{"compound": "Sc₃Se₃Te", "space_group": "I4₁32, cubic", "method": "r2SCAN", "contrast of the reflectance between polarisations at 633 nm [points]": 0, "mean ε2 of the transitions between bands from 800 to 2500 nm": 1.7, "mean absorption of a small sphere in water from 700 to 1350 nm [μm² per μm³]": 4.2, "mean absorption of a small sphere in water from 400 to 700 nm [μm² per μm³]": 7.7}